Q: What does HSE06 on r2SCAN geometries give for an In atom (neighbours O at 2.11, 2.13, 2.16 and 2.31 Å; nearest metal Zn at 2.77 Å; 2.84 Å from the defect) with the most spin in its sphere at an O vacancy (charge +1; the missing O was bonded to 2 In, 1 Ga and 1 Zn; nearest metals Ga at 1.9 Å, Zn at 2.4 Å, In at 2.7 Å, In at 2.8 Å and Zn at 3.4 Å) in low-density a-InGaZnO4 (ρ = 4.75 g/cm³) (remark: a learned potential made the glass; this form is never the stable one in HSE06)?
A: The l = 0 component of the spin population in the atom's PAW augmentation sphere is 0.107 electrons, the p-electron spin moment of the atom within its PAW sphere is 0.069 electrons and the d component of the site-projected spin magnetisation (PAW sphere) is 0.015 electrons.